Q: What does HSEsol give for the (110) surface of RuO2 [P42/mnm] (15.8 Å film)?
A: The density of states within about 0.2 eV of the Fermi energy is 0.375 states/eV per atom.